Simulation summary

Q: What does r²SCAN give for a self-trapped electron polaron in F7 Sn1 Y1 in P21/c?
A: The trapping energy is 1.49 eV, the E_c − E_t is 3.63 eV, the lattice deformation energy is 2.14 eV and the hopping energy barrier E_hop is 0.79 eV.